Calculated properties

Formula, Case, Theory, Remark, Result
the reactant complex of the gas-phase oxidative addition Mo(C6H6)(CO)2 + CH3CH2I → Mo(C2H5)(C6H6)I(CO)2, singlet, r²SCAN-D4//ωB97X-D3(BJ), not checked against measurements, enthalpy at 298 K relative to the separated reactants -110.8 kJ/mol
hydroxylated (0001) surface of hexagonal La2O3 with 10.0 OH groups per nm², "surface O atom (bonded to 3 La, and to Hf of the adsorbate; 1.0 Å below the adsorbate-free surface's top heavy atom) beside the adsorbed product of the step O-Hf(C5H5)(NMe2)2* + H2O → O-Hf(C5H5)(NMe2)(OH)* + HNMe2 (earlier: HfCp(NMe2)3 binds at O-H and loses NMe2 as HNMe2), adsorbed at an areal density of 0.83/nm²", PBEsol ΔSCF on r²SCAN+rVV10 geometries, "its lab check passed, but had no case like this; one of several forms of this termination; the surface is metastable, as it has a lower form; the product may have lower forms; a little less sure, as it converged slowly", "core-level O 1s binding energy (from the vacuum level of the adsorbate-free surface, calibrated to one measured line) 532.82 eV"
anion-doped polar o-Hf0.5Zr0.5O2 with 3.12% of the anion sites occupied by N and 1.56% of the O sites vacant as charge compensation, "(001) film, in-plane biaxial strain -2%, a single quasi-random Hf16Zr16O61N2 configuration", LDA, not checked against measurements, mean static permittivity (at fixed strain) 21.5; static permittivity normal to the film (at fixed strain) 23.1; mean optical permittivity 5.43; static permittivity along the long axis a (at fixed strain) 18.9; static permittivity along b (at fixed strain) 22.3; static permittivity along the polar axis c (at fixed strain) 23.1
reaction Zr(N(CH3)2)3Cp(g) + 2 [Al(N(CH3)2)3]2(g) → ZrAl3(s) + AlCp(g) + 15 CH3NCH2(g) + 15/2 H2(g), -, rev-vdW-DF2, "this method missed its lab check, putting depositions too far uphill", electronic reaction energy 26.10 eV; reaction free energy with each gas at 1 bar (200 °C) 8.21 eV; reaction free energy with each gas at 1 bar (300 °C) 5.07 eV; reaction free energy with each gas at 1 bar (400 °C) 1.92 eV